DFT results

When Cs3AgI4 (P-421c) is calculated with DFT-HSE06, the calculated E_gap is 4.22 eV.
When Na3ScI2Br4 (C2/c) is calculated with r2SCAN+rVV10, the cell volume per atom is 31.4 Å³ per atom.
When Sm30O44(O2) (C2/m) is calculated with DFT-HSE06 (remark: 4f levels left out), the calculated E_gap is 5.01 eV.
When BaTaVN4 (I-4) (spin-restricted) is calculated with DFT-r2SCAN, the calculated E_gap is 1.83 eV.
When rutile FeF2 (P42/mnm) is calculated with DFT-PBE, the heat of formation is -1.90 eV atom⁻¹. In the lab, it shows a formation enthalpy of -168 kcal/mol, or -2.43 eV/atom (rutile).
When MgNiFeO4 (Imma) is calculated with r2SCAN+U, the heat of formation is -1.82 eV atom⁻¹.
When PbGeO4 (Cmmm) is calculated with DFT-r2SCAN, the B_0 is 188 GPa.
We ran DFT-r2SCAN on CoInCrS4 (Imma) and found that its cell volume per atom is 19.2 Å³ per atom.